Calculated properties

When a cyclo[CH2CH2CH2CH2CH2CH2] adsorbate on tetragonal WSi2(112) with Si termination is calculated with rev-vdW-DF2 (remark: this method missed its lab check on binding energies), the ΔG_ads (harmonic approximation, 200 °C, 10 Pa) is 0.65 eV, the ΔG_ads (harmonic approximation, 300 °C, 10 Pa) is 0.87 eV and the ΔG_ads (harmonic approximation, 400 °C, 10 Pa) is 1.09 eV.